{"formula": "the reaction Rh(EtCp)(CO)2* → Rh(cyclo[C(CHCH3)CHCHCHCH])(CO)2* + H* on Rh(111) precovered with 10.2 O per nm²", "case": "1.57 nm² cell", "xc": "rev-vdW-DF2", "remark": "this method missed its lab check on clean surfaces' barriers; the barrier may be far too high, as the path may not begin at the reactant's lowest pose", "activation barrier from the adsorbed reactant [eV]": 1.47, "energy of the transition state relative to the gas-phase reactant [eV]": -0.96, "energy of the transition state less that on the clean surface, both relative to the gas [eV]": 1.88}
{"formula": "loss of H from Ir(acac)(CO)2* to give Ir(CH3C(O)CC(CH3)O)(CO)2* and H* on Ir(211) precovered by B at 2.2 per nm²", "case": "1.82 nm² cell, acac: acetylacetonate", "xc": "RPBE//rev-vdW-DF2", "activation barrier from the adsorbed reactant [eV]": 1.58, "energy of the transition state relative to the gas-phase reactant [eV]": -0.25}
{"formula": "elementary step CN_ads → C_ads + N_ads at the Al-terminated NiAl(100) surface", "xc": "r2SCAN+rVV10//rev-vdW-DF2", "remark": "the same calculation in rev-vdW-DF2 missed its lab check", "activation barrier from the adsorbed reactant [eV]": 1.72}
{"formula": "MoSi2(110) surface step MoOBr4(a) → MoBr4(a) + O(a) (tetragonal phase, Mo/Si-terminated)", "xc": "r2SCAN+rVV10//rev-vdW-DF2", "remark": "the same calculation in rev-vdW-DF2 missed its lab check", "activation barrier from the adsorbed reactant [eV]": 0.55, "energy of the transition state relative to the gas-phase reactant [eV]": -5.24}